formula & symmetry & method & remark & enthalpy of formation [eV per atom] \\
\hline
orthorhombic Co$_{6}$Al$_{5}$Ge & Cmmm & HSE06 & doubtful: it includes the strain energy of another functional's geometry & -0.42 \\
cubic Ca$_{3}$PBr$_{3}$ & Pm-3m & PET-OMat-S (machine-learned potential) & - & -1.86 \\
Ta3S5 & P1 & r²SCAN+D3(BJ)-ATM & - & -1.34 \\
V3PtS7Te & R3m & LDA & doubtful: it includes the strain energy of another functional's geometry & -0.73 \\